DFT results

Compound, Case, Method, Remark, Result
amorphous oxide of Ga and Zn in the atomic ratio 1:5, "Zn atom (with a share of the trapped electrons; neighbours O at 1.99, 2.01 and 2.13 Å; nearest metal Zn at 2.48 Å; 1.72 Å from the defect) at an O vacancy holding one H (charge -1; as H on metal; the missing O was bonded to 4 Zn; nearest metals Zn at 1.6 Å, Zn at 1.7 Å, Zn at 1.7 Å, Zn at 2.2 Å and Zn at 3.5 Å)", r2SCAN ΔSCF, "not checked against measurements; a learned potential made the glass; metals trap two of the electrons, and in HSE06 such forms are almost never as stable as charge +1; without the cell's charged background, about 0.2 eV higher per unit of positive charge", Zn 2p BE shift vs. mean Zn BE of the defect-free film 0.22 eV
amorphous oxide of In and Zn in the atomic ratio 1:3, "Zn atom (with a share of the trapped electrons; neighbours O at 2.06 and 2.08 Å; H at 1.60 Å; nearest metal Zn at 2.61 Å; 1.48 Å from the defect) at an O vacancy with one H 2.5 Å away (charge -1; as H on metal; the missing O was bonded to 1 In and 3 Zn; the metals nearest to the vacant site are Zn at 1.5 Å, Zn at 1.7 Å, In at 2.1 Å, Zn at 2.1 Å and Zn at 3.1 Å)", r2SCAN ΔSCF, "not checked against measurements; a learned potential made the glass; it may ionize in a larger cell; metals trap two of the electrons, and in HSE06 such forms are almost never as stable as charge +1; without the cell's charged background, about 0.2 eV higher per unit of positive charge", Zn 2p BE shift vs. mean Zn BE of the defect-free film 0.21 eV
"In-Ga-Zn oxide (amorphous, 3:1:1 metal atomic ratio)", "Zn atom (neighbours O at 1.92, 1.98 and 1.99 Å; H at 1.63 Å; nearest metal In at 3.15 Å; 1.63 Å from the defect) at interstitial H (charge -1; as H on metal; nearest metals Zn at 1.6 Å, In at 1.9 Å, In at 2.3 Å, Zn at 3.0 Å and Zn at 3.5 Å)", r2SCAN ΔSCF, "not checked against measurements; a learned potential made the glass; usually not the lowest form at this charge; without the cell's charged background, about 0.2 eV higher per unit of positive charge", Zn 2p BE shift vs. mean Zn BE of the defect-free film 0.13 eV
amorphous oxide of Ga and Zn in the atomic ratio 1:1, "Zn atom (with a share of the trapped electrons; neighbours O at 1.99, 2.03 and 2.13 Å; nearest metal Zn at 2.63 Å; 1.54 Å from the defect) at an O vacancy (charge 0; the missing O was bonded to 1 Ga and 3 Zn; nearest metals Zn at 1.5 Å, Zn at 1.6 Å, Zn at 1.9 Å, Ga at 1.9 Å and Zn at 3.7 Å)", r2SCAN ΔSCF, not checked against measurements; a learned potential made the glass, Zn 2p BE shift vs. mean Zn BE of the defect-free film 0.48 eV
amorphous oxide of In and Zn in the atomic ratio 1:2, "Zn atom (neighbours O at 1.94, 2.02, 2.05 and 2.23 Å; H at 1.66 Å; nearest metal In at 2.90 Å; 1.66 Å from the defect) at an O vacancy holding two H (charge 0; as two H on metals; the missing O was bonded to 2 In and 1 Zn; nearest metals Zn at 1.8 Å, In at 1.9 Å, In at 2.4 Å, In at 3.1 Å and Zn at 3.6 Å)", r2SCAN ΔSCF, not checked against measurements; a learned potential made the glass, Zn 2p BE shift vs. mean Zn BE of the defect-free film 0.06 eV
amorphous oxide of In and Zn in the atomic ratio 2:1, "Zn atom (neighbours O at 1.94, 1.96, 2.00 and 2.03 Å; nearest metal Zn at 2.74 Å), quenched, defect-free, sample ID 8", LAK ΔSCF on r2SCAN geometries, not checked against measurements; a learned potential made the glass, Zn 2p BE shift vs. mean Zn BE of the defect-free film -0.49 eV
amorphous InGaZnO4 (cooled at 270 K/ps), metal with a share of the trapped electrons at an O vacancy holding one H (charge -1; with two electrons trapped on metals), HSE06 ΔSCF on r2SCAN geometries, "not checked against measurements; a learned potential made the glass; without the cell's charged background, about 0.2 eV higher per unit of positive charge; most sites may ionize in a larger cell; most sites include a lasting rearrangement of the glass; most sites are probably less stable than at charge +1", "avg. ΔBE(Zn 2p) (11 Zn sites, vs. mean Zn BE of the defect-free film) -0.13 eV; Zn 2p BE shift vs. the defect-free film's Zn mean (lowest of 11 Zn sites) -1.31 eV; ΔBE(Zn 2p) relative to the Zn mean in the defect-free film (max of 11 Zn sites) 0.56 eV"
amorphous Ga-Zn oxide (Ga:Zn = 1:2), "Zn atom (with a share of the trapped electrons; neighbours O at 1.95, 1.97 and 2.07 Å; nearest metal Zn at 2.48 Å; 1.73 Å from the defect) at an O vacancy (charge 0; the missing O was bonded to 4 Zn; nearest metals Zn at 1.4 Å, Zn at 1.4 Å, Zn at 1.7 Å, Zn at 3.1 Å and Zn at 3.4 Å)", HSE06 ΔSCF on r2SCAN geometries, not checked against measurements; a learned potential made the glass, Zn 2p BE shift vs. mean Zn BE of the defect-free film -0.08 eV
Al2O3 on InGaZn4O7 (both amorphous), Zn atom (bonded to 4 O at 1.89 to 2.21 Å; 2.1 Å from the defect's centre; 0.3 Å into the amorphous InGaZn4O7 from the interface) at an O vacancy (charge +2; 0.1 Å into the amorphous Al2O3 from the interface) in a stack, HSE06 ΔSCF, atoms' shifts narrowly missed their lab check; one small model of the interface; includes a wider rearrangement of the stack, Zn 2p CLS vs. the same atom with the defect absent 1.37 eV
amorphous Ga-Zn oxide (Ga:Zn = 2:1), "Zn atom (neighbours O at 1.89, 1.96, 1.98 and 2.05 Å; nearest metal Ga at 2.98 Å; 2.34 Å from the defect) at interstitial H (charge +1; as a hydroxyl; nearest metals Zn at 2.3 Å, Ga at 2.4 Å, Zn at 2.5 Å, Ga at 2.7 Å and Ga at 3.2 Å)", HSE06 ΔSCF on r2SCAN geometries, "not checked against measurements; a learned potential made the glass; includes a lasting rearrangement of the glass; without the cell's charged background, about 0.2 eV higher per unit of positive charge", Zn 2p BE shift vs. mean Zn BE of the defect-free film 0.21 eV
"In-Ga-Zn oxide (amorphous, 2:1:2 metal atomic ratio)", "Zn atom (with a share of the trapped electrons; neighbours O at 2.05, 2.07 and 2.13 Å; nearest metal Ga at 2.46 Å; 1.16 Å from the defect) at an O vacancy (charge 0; the missing O was bonded to 1 Ga and 3 Zn; nearest metals Zn at 1.2 Å, Ga at 1.9 Å, Zn at 2.3 Å, Zn at 2.6 Å and Zn at 3.6 Å)", r2SCAN ΔSCF, not checked against measurements; a learned potential made the glass, Zn 2p BE shift vs. mean Zn BE of the defect-free film 0.29 eV
amorphous oxide of In and Zn in the atomic ratio 5:1, "Zn atom (with a share of the trapped electrons; neighbours O at 1.94, 1.97 and 2.01 Å; nearest metal In at 2.88 Å; 4.53 Å from the defect) at interstitial H (charge -1; as a hydroxyl; nearest metals Zn at 2.5 Å, In at 2.7 Å, In at 2.9 Å, In at 2.9 Å and In at 3.1 Å)", HSE06 ΔSCF on r2SCAN geometries, "not checked against measurements; a learned potential made the glass; it may ionize in a larger cell; metals trap two of the electrons, and in HSE06 such forms are almost never as stable as charge +1; includes a lasting rearrangement of the glass; without the cell's charged background, about 0.2 eV higher per unit of positive charge", Zn 2p BE shift vs. mean Zn BE of the defect-free film -0.30 eV
amorphous oxide of In and Zn in the atomic ratio 1:5, "Zn atom (neighbours O at 1.85, 1.88 and 1.89 Å; nearest metal Zn at 2.88 Å; 2.35 Å from the defect) at an O vacancy (charge +2; the missing O was bonded to 1 In and 2 Zn; nearest metals In at 2.1 Å, Zn at 2.3 Å, Zn at 2.4 Å, Zn at 3.1 Å and Zn at 3.1 Å)", HSE06 ΔSCF on r2SCAN geometries, "not checked against measurements; a learned potential made the glass; without the cell's charged background, about 0.2 eV higher per unit of positive charge", Zn 2p BE shift vs. mean Zn BE of the defect-free film 0.51 eV